Simulation summary

[r2SCAN+rVV10] RbGdSe4 (P4/nbm, tetragonal): electron effective mass m* = 0.55 mₑ
[r2SCAN+rVV10] Cs5PtAs2 (P63/mmc, hexagonal): computed band gap Eg = 0.00 eV
[r2SCAN+rVV10 shifted to the HSE06 gap] CsYAs2S7 (C2): long-wavelength index of refraction = 2.22, electronic contribution to the dielectric constant = 4.91, refractive index at 589 nm = 2.34, birefringence Δn at long wavelengths = 0.058, optical birefringence at 589 nm = 0.087, direct absorption edge (α = 1 μm⁻¹) = 2.94 eV
[r2SCAN meta-GGA] GdCoC2 (Amm2, orthorhombic): CIELAB lightness = 69, a* coordinate in CIELAB color space = -2, b* = -4, CIELAB chroma = 4
[r2SCAN meta-GGA] Hf2ZnAl3 (R-3m): dNN(Zn–Al) = 2.59 angstrom, dNN(Hf–Al) = 3.04 angstrom
[r2SCAN meta-GGA] FeNiB2 (Amm2, orthorhombic): formation enthalpy = -0.26 eV per atom
[r2SCAN meta-GGA] Ca3MgAg3 (C2/m): atomic volume = 26.4 Å³ per atom
[r2SCAN meta-GGA] CaSn4 (Imma, orthorhombic): formation enthalpy = -0.23 eV per atom
[r2SCAN+rVV10 shifted to the HSE06 gap] coronene (C24H12): refractive index nb at 589 nm = 2.24, refractive index nc at 589 nm = 2.28, refractive index at 589 nm normal to the bc plane = 2.75
[r2SCAN shifted to the HSE06 gap+SOC] Tl4CdI6 (P4/mnc): long-wavelength index of refraction = 2.56, electronic contribution to the dielectric constant = 6.54, refractive index at 589 nm = 2.83, birefringence Δn at long wavelengths = 0.022, optical birefringence at 589 nm = 0.031, direct absorption edge (α = 1 μm⁻¹) = 2.77 eV
[r2SCAN meta-GGA] SrCuSn (Imm2, orthorhombic): number of 3d electrons per copper atom in filled states = 9.8, barycentre of the filled part of the Cu 3d band referenced to the Fermi energy = -2.72 eV, number of 5s electrons per tin atom in filled states = 1.6, barycentre of the filled part of the Sn 5s band referenced to the Fermi energy = -7.23 eV, number of 5p electrons per tin atom in filled states = 3.7, barycentre of the filled part of the Sn 5p band referenced to the Fermi energy = -1.96 eV
[r2SCAN meta-GGA] BaMgPdGa (R3m): reflectance at a wavelength of 450 nm = 26 %, reflectance at a wavelength of 550 nm = 60 %, reflectance at a wavelength of 633 nm = 62 %, reflectance at a wavelength of 650 nm = 62 %